Computed values

r²SCAN run on monoclinic Rh4Sb3Sn [Pm, no. 6] finished: G = 62.0 GPa, Young modulus = 163 GPa, Poisson ratio = 0.31, ρ = 10 g/cm³, hydrostatic bulk modulus = 144 GPa, universal anisotropic index = 1.1
r²SCAN run on MgZrSe2 [P63/mmc] finished: G = 55.3 GPa, Young modulus = 138 GPa, Poisson ratio = 0.25, ρ = 5.60 g/cm³, hydrostatic bulk modulus = 89.7 GPa, universal anisotropic index = 0.09
r²SCAN run on trigonal BrCa2H3 [P-3m1, no. 164] finished: G = 29.1 GPa, Young modulus = 71.8 GPa, Poisson ratio = 0.23, ρ = 3.01 g/cm³, hydrostatic bulk modulus = 44.7 GPa, universal anisotropic index = 0.48
r²SCAN+rVV10 run on tetragonal BiCaZr [P4/nmm, no. 129] finished: G = 35.7 GPa, Young modulus = 89.5 GPa, Poisson ratio = 0.25, ρ = 6.84 g/cm³, hydrostatic bulk modulus = 60.5 GPa, universal anisotropic index = 0.47